Calculated properties

r²SCAN+rVV10 run on Ir(100)/GeSe monolayer contact (remark: the sheet didn't stay whole) finished: interlayer distance = 1.708 Å
r²SCAN+rVV10 run on Os(0001) on rock salt-type MgO(001) finished: interfacial distance = 2.94 Å
r²SCAN+rVV10 run on Tl(0001) on BaO-terminated cubic perovskite-type BaZrO₃(001) finished: interfacial distance = 3.01 Å
r²SCAN+rVV10 run on Bi(0001) on Al2O3(100) (β-gallia structure) finished: interfacial distance = 3.21 Å
r²SCAN+rVV10 run on Cu(001) on SiO₂(111) (α-cristobalite type) finished: interfacial distance = 2.36 Å
r²SCAN+rVV10 run on Zn(0001) on Al₂O₃(100) (β-gallia type) finished: interfacial distance = 3.05 Å
r²SCAN+rVV10 run on Ag(111) on rock salt-type KBr(001) finished: interfacial distance = 3.12 Å
r²SCAN+rVV10 run on Sb(0001) on rock salt-type LiCl(001) finished: interfacial distance = 3.31 Å
r²SCAN+rVV10 run on Sb(0001) on fluorite-type CaF₂(111) finished: interfacial distance = 2.98 Å
r²SCAN+rVV10 run on Cd(0001) on rock salt-type MgO(001) finished: interfacial distance = 3.04 Å
r²SCAN+rVV10 run on Pb(111) on PbF2(110) (fluorite structure) finished: interfacial distance = 3.06 Å
r²SCAN+rVV10 run on Au(111) on NaCl(001) (rock salt structure) finished: interfacial distance = 3.09 Å
r²SCAN+rVV10 run on Cd(0001) on BeO(10−10) (wurtzite structure) finished: interfacial distance = 2.98 Å
r²SCAN+rVV10 run on Ru(112̄0)/GeSe monolayer contact (remark: the sheet didn't stay whole) finished: interlayer distance = 1.19 Å, vacuum level (VL) shift due to the added sheet = -0.127 eV
r²SCAN+rVV10 run on Al₃Sc(111) on matlockite-type LaOBr(001) finished: interfacial distance = 3.18 Å
r²SCAN+rVV10 run on Al(111) on Sb2O3(100) (valentinite structure) finished: interfacial distance = 3.00 Å
r²SCAN+rVV10 run on Pt(110)/GeSe monolayer contact (remark: the sheet didn't stay whole) finished: interlayer distance = 1.655 Å
r²SCAN+rVV10 run on Cu(111) on Sr-terminated cubic perovskite-type SrMoO₃(001) finished: interfacial distance = 2.98 Å